| Formula | Space group | experiment | Functional | Result |
|---|---|---|---|---|
| Ir2SbAsS2 | P2_1, no. 4 | - | hybrid DFT (HSE06) | computed Eg (direct) 2.51 eV; computed electronic band gap Eg with SOC included 1.73 eV |
| (NH4)3RbSn4Cl12 | P1, no. 1 | - | hybrid DFT (HSE06) | computed Eg (direct) 4.03 eV; computed electronic band gap Eg with SOC included 3.86 eV |
| Al2Te2S | Cc, no. 9 | - | r2SCAN+rVV10 | computed Eg (direct) 1.12 eV |
| K4Zn4H6Te3 | Cmc2_1, no. 36 | - | r2SCAN+rVV10 | computed Eg (direct) 2.50 eV |
| KAg3Zn2Cl8 | Pmn2_1, no. 31 | - | hybrid DFT (HSE06) | computed Eg (direct) 3.90 eV |
| CsGaTe2 | C2/c, no. 15 | - | hybrid DFT (HSE06) | computed Eg (direct) 2.38 eV; computed electronic band gap Eg with SOC included 1.95 eV |
| SnSiO2F4 | Cmme | - | hybrid DFT (HSE06) | computed Eg (direct) 5.41 eV; computed electronic band gap Eg with SOC included 5.42 eV |
| ordered Cd0.4Zn0.6O | Pna2_1, no. 33 | Cd0.4Zn0.6O (alloy, wurtzite, P63mc): optical gap = 2.95 eV (direct, electrodeposited polycrystalline film, optical transmission) | hybrid DFT (HSE06) | computed Eg (direct) 1.76 eV; computed electronic band gap Eg with SOC included 1.75 eV |
| silver trifluoride | P3_221, no. 154 | - | hybrid DFT (HSE06) | computed Eg (direct) 2.03 eV; computed electronic band gap Eg with SOC included 1.94 eV |
| rhombohedral lanthanum gallate | R-3c, no. 167 | LaGaO3 (orthorhombic perovskite, Pnma): band gap = 4.4 eV; LaGaO3 (perovskite, Pnma): density = 7.208 g/cm³ (from unit-cell volume) | hybrid DFT (HSE06) | computed Eg (direct) 5.63 eV; theoretical density 7.26 g/cm3; signed distance to the hull of all other phases (positive above) 17 meV per atom |
| thorium germanate | P2_1/c, no. 14 | ThGeO4 (scheelite (α), I41/a): density = 7.98 g/cm³ (directly measured density) | hybrid DFT (HSE06) | computed Eg (direct) 6.04 eV; computed electronic band gap Eg with SOC included 5.93 eV; theoretical density 7.76 g/cm3; signed distance to the hull of all other phases (positive above) 58 meV per atom |
| ordered Hg0.25Zn0.75Se | P-43m, no. 215 | - | hybrid DFT (HSE06) | computed Eg (direct) 1.66 eV |